At the DFT-r2SCAN level, Ca2LaPd [Cmcm] shows a d ln μ/d ln V of the magnetic moment μ of 0.51 and a bulk modulus (K) of 26.4 GPa.